Simulation summary

L12 Al3Hf, (111) surface, 21.1 Å thick layer by r²SCAN → average DOS within approximately ±0.2 eV of the Fermi level 0.373 states/eV per atom